| compound | symmetry | system | method | remark | result |
|---|---|---|---|---|---|
| Ti-In-Bi compound Ti$_6$InBi | Pm-3, no. 200 | Ti$_{\mathrm{In}}^{0}$, simulation box of 32 atoms | PBEsol | - | density of states N(E) averaged over approximately E$_F$ ± 0.4 eV 1.410 states/eV per atom |
| Eu-Hg compound EuHg$_3$ | P6$_3$/mmc, no. 194 | (0001)-oriented surface, 5.0 Å thick | r2SCAN+SOC | not the ground state | workfunction 3.61 eV |
| ferroelectric lithium tantalate | R3c, no. 161 | Ni$_{\mathrm{Ta}}$, on 1 of 8 sublattice sites | PBEsol | - | total spin magnetic moment of the cell 1 Bohr magnetons; max. atomic spin moment m$_s$ 0.274 Bohr magnetons |
| tellurium dioxide(010) | Ima2, no. 46 | 13.1 Å thick | MS1 | - | CBM depth below vacuum 4.22 eV |
| Mg-Cu-In compound MgCu$_2$In | P6$_3$/mmc, no. 194 | V$_{\mathrm{Cu}}^{0}$, relative to the pure elements, supercell of 32 atoms | HSE06 | doubtful: it includes the strain energy of another functional's geometry | defect formation energy 0.65 eV |
| lithium strontium arsenide (LiSrAs) | Pnma, no. 62 | - | r2SCAN+rVV10 | - | theoretical E$_{gap}$ 1.44 eV |
| Mo-Pt-Ni compound MoPt$_3$Ni$_3$ | P6$_3$/m, no. 176 | (0001)-oriented surface, 8.6 Å thick | r2SCAN | - | specific surface energy 1.94 J m⁻² |
| Li$_3$WO$_3$F$_3$ | R3, no. 146 | - | WC | doubtful: it includes the strain energy of another functional's geometry | formation energy from the elements -2.63 eV per atom |
| CuAsSe | Pnma | (100) surface, 11.6 Å film | HSE06 | doubtful | CBM depth below vacuum 4.45 eV |
| Be-Au compound Be$_{12}$Au | I4/mmm, no. 139 | V$_{\mathrm{Be}}^{0}$ (site 2 of 3), in the gold-rich limit, using a cell of 52 atoms | MACE-MPA-0 (machine-learned potential) | - | defect formation energy 0.21 eV |
| Mg-Au-In compound Mg$_3$Au$_2$In | Pmc2$_1$, no. 26 | Sn$_{\mathrm{In}}$, on 1 of 4 sublattice sites | r2SCAN | - | unit-cell parameter a 4.439 angstrom; unit-cell parameter b 8.505 angstrom; cell parameter along the c axis 6.265 angstrom; mean dopant-site bond length (CN = 13) 3.160 angstrom; lattice volume change on a per-atom basis 0.440 % |
| vanadium chromium aluminum carbide (V$_3$CrAl$_2$C$_2$) | P3m1, no. 156 | - | LDA | - | theoretical E$_{gap}$ 0.00 eV |
| PbSnPo$_2$ | R-3m, no. 166 | - | HISS | - | theoretical E$_{gap}$ 0.32 eV |
| CrPt6Au | P4/mmm | neutral Cr vacancy, 32-atom cell | PBEsol+DMFT | - | max. long-lived d moment (PM state) 3.474 Bohr magnetons; maximum equal-time d-shell moment 3.720 Bohr magnetons |
| niobium molybdenum chromium nitride (NbMo$_2$CrN$_4$) | P3m1, no. 156 | vanadium on the Nb site, on 1 of 4 sublattice sites | HSE12s | doubtful: the cells may differ in a second way, such as a distortion that only some of them made, so their differences needn't come from the stated change | density of states N(E) averaged over approximately E$_F$ ± 0.4 eV 0.313 states/eV per atom |
| CoTeO3 | Pnma | (001) surface, 7.9 Å film | PBEsol | not the ground state | CBM depth below vacuum 4.48 eV |
| Sc3Hf2N4 | C2/m | As substituting for N (next to 3 Hf and 3 Sc), 1 in 12 | r2SCAN | - | unit-cell parameter a 10.72 angstrom; unit-cell parameter b 3.283 angstrom; cell parameter along the c axis 7.986 angstrom; mean dopant-site bond length (CN = 6) 2.472 angstrom; lattice volume change on a per-atom basis 5.271 % |
| TiAgAl2 | I-4m2 | neutral N interstitial, 36-atom cell, from the pure elements | SOGGA | doubtful: it includes the strain energy of another functional's geometry | defect formation energy -1.84 eV |
| TiTaAl4 | Cmcm | (010) surface, 6.1 Å film | r2SCAN+SOC | - | density of states N(E) averaged over approximately E$_F$ ± 0.2 eV 0.467 states/eV per atom |
| potassium nickel selenide (KNi$_2$Se$_2$) | I4/mmm, no. 139 | - | LAK | - | density of states N(E) averaged over approximately E$_F$ ± 0.4 eV 1.063 states/eV per atom |
| titanium monosilicide | - | film with its surfaces parallel to the (010) planes, thickness of about 8 Å, with substitution of the outermost Ti by Ta | PBEsol | - | workfunction 4.00 eV |
| W-Mo-Ru-Ir compound W$_3$Mo$_3$RuIr | R3, no. 146 | V$_{\mathrm{W}}^{0}$, simulation box of 32 atoms | PBEsol | - | density of states N(E) averaged over approximately E$_F$ ± 0.4 eV 0.958 states/eV per atom |
| La$_4$P$_4$SeS$_3$ | Pmn2$_1$, no. 31 | - | PET-OMAD-S+D3(BJ) (machine-learned potential) | - | bulk modulus B 57 GPa |
| cobalt platinum germanide (CoPtGe$_2$) | P2$_1$/m, no. 11 | V$_{\mathrm{Ge}}^{0}$ (6-fold site), relative to the pure elements, supercell of 32 atoms | r2SCAN | - | defect formation energy 2.88 eV |
| Co-Pd compound CoPd$_3$ | I4/mmm, no. 139 | Pt$_{\mathrm{Pd}}$ (site 2 of 2), on 1 of 24 sublattice sites | MS1 | - | max. atomic spin moment m$_s$ 2.314 Bohr magnetons |
| Sc-Co-Au-Cu compound Sc$_8$CoAu$_5$Cu$_2$ | I4/mmm, no. 139 | - | N12 | doubtful | max. atomic spin moment m$_s$ 0.219 Bohr magnetons |
| CsEuS2 | R-3m | (11-20) surface, 8.3 Å film | MACE-MPA-0 (machine-learned potential) | - | specific surface energy 0.50 J m⁻² |
| hafnium vanadium tin sulfide (Hf$_2$VSnS$_8$) | P2/m, no. 10 | free-standing 2D crystal, thickness of 2 layers | HSE06+D3(BJ) | - | theoretical E$_{gap}$ 0.86 eV |
| Al$_3$As$_2$Sb | P1, no. 1 | V$_{\mathrm{As}}^{0}$ (site 1 of 4), relative to the pure elements, supercell of 24 atoms | SOGGA | - | defect formation energy 3.39 eV |
| Ca-Rh-Au compound Ca$_4$RhAu$_3$ | R-3m, no. 166 | Rh$_{\mathrm{Au}}^{0}$ (14-fold site), relative to the pure elements, supercell of 32 atoms | r2SCAN+SOC | doubtful | defect formation energy 0.91 eV |
| Rh-Ni-Cu compound RhNiCu$_6$ | P4/mmm, no. 123 | Ag$_{\mathrm{Cu}}$ (next to 8 Cu and 4 Rh), on 1 of 24 sublattice sites | PET-OMat-S (machine-learned potential) | - | substitutional energy 0.62 eV |
| TaS4 | C2/c | - | HSE06+D3(BJ) | - | theoretical largest eigenvalue gap in the neighborhood of the Fermi level 1.341 eV; theoretical ε(lowest unoccupied) − ε(highest occupied) 1.341 eV |